First-principles data

monoclinic Mg-In compound Mg3In8 (C2/m) | r²SCAN | reflectivity at 450 nm: 90 % | reflectivity at 550 nm: 90 % | reflectivity at 633 nm: 90 % | reflectivity at 650 nm: 90 %
tetragonal Y-Pd-Ga compound Y2Pd5Ga (I4mm) | r²SCAN | ε_2 at 3 eV excluding the intraband (Drude) term: 12 | ε_2 at 5 eV excluding the intraband (Drude) term: 7.7
tetragonal Ce1 Cl1 O1 (P4/nmm) | r²SCAN+U | G: 38.5 GPa | Young modulus: 99.0 GPa | Poisson's ratio ν: 0.29 | mass per unit volume: 5.55 g/cm^3 | modulus of hydrostatic compression: 75.5 GPa | universal anisotropy index (5G_V/G_R + K_V/K_R − 6): 0.51 [measured: density 5.5 g/cm³ (tetragonal)]
Rh4IrPd (P4/mmm) | r²SCAN | plasma frequency: 7.64 eV | root-mean-square Fermi velocity: 4.67 ×10⁵ m/s | ρ·λ: 4.32 ×10⁻¹⁶ Ω m² | lowest free-carrier plasma energy: 7.01 eV | maximum plasma frequency: 7.94 eV | resistivity–mean free path product along the best axis: 3.99 ×10⁻¹⁶ Ω m²
triclinic C45H27EuO6 (P1) | r²SCAN+rVV10 | average Bader charge of Eu: 2.07 e | average Bader charge of H: 0.05 e | average Bader charge of C: 0.09 e | average Bader charge of O: -1.27 e
monoclinic V-Fe-Pt compound V2FePt2 (C2/m) | r²SCAN | principal EFG component V_zz at the V site: 0.74 ×10²¹ V/m² | V-site field-gradient asymmetry parameter: 0.61 | absolute value of the nuclear quadrupole coupling constant of vanadium: 0.934 MHz | highest V NQR frequency: 0.192 MHz | principal EFG component V_zz at the Fe site: 2.22 ×10²¹ V/m² | Fe-site field-gradient asymmetry parameter: 0.57
monoclinic In2Ti3S8 (indium titanium sulfide) (C2/m) | r²SCAN | average Bader volume per In atom: 18.9 Å^3 | average Bader volume per Ti atom: 9.5 Å^3 | average Bader volume per S atom: 26.4 Å^3
Mg2RuIr5B2 (P4/mbm) | r²SCAN | average Bader volume per Mg atom: 5.2 Å^3 | average Bader volume per Ru atom: 13.9 Å^3 | average Bader volume per Ir atom: 19.1 Å^3 | average Bader volume per B atom: 6.2 Å^3
monoclinic C21H15FO2 (P2_1) | r²SCAN+rVV10 | electron effective mass m*: 11.00 m₀
2H delafossite AgAlO2 | r²SCAN | average Bader volume per Ag atom: 16.6 Å^3 | average Bader volume per Al atom: 3.2 Å^3 | average Bader volume per O atom: 12.1 Å^3
monoclinic Sc-Ag-Al compound Sc2AgAl2 (C2/m) | r²SCAN | ρλ figure of merit along the worst transport axis: 26.3 ×10⁻¹⁶ Ω m²
monoclinic Pb4HgBr8 (lead mercury bromide) (C2/m) | r²SCAN+rVV10 | electron effective mass m*: 0.69 m₀
triclinic F6 Li2 Mn2 O1 (P-1) | r²SCAN+U | VB effective density of states at room temperature: 6.1e+20 cm⁻³ | energy separation to the next valence band of the same spin: 0.05 eV | magnitude of the VBM offset between spin channels: 1.61 eV
triclinic CuHg2NiF8 (copper mercury nickel fluoride) (P-1) | r²SCAN+U | principal EFG component V_zz at the Cu site: -17.1 ×10²¹ V/m² | Cu-site field-gradient asymmetry parameter: 0.04 | absolute value of the nuclear quadrupole coupling constant of copper: 91.2 MHz | highest Cu NQR frequency: 45.6 MHz | principal EFG component V_zz at the Ni site: -4.31 ×10²¹ V/m² | Ni-site field-gradient asymmetry parameter: 0.93
tetragonal La2MnAgC (lanthanum manganese silver carbide) (P4/mmm) | r²SCAN | reflectivity at 450 nm: 40 % | reflectivity at 550 nm: 48 % | reflectivity at 633 nm: 44 % | reflectivity at 650 nm: 43 %
hexagonal Sc2Mn3Si (scandium manganese silicide) (P6_3/mmc) | r²SCAN | net magnetization: 0.34 T | DOS spin polarization at E_F: -8 %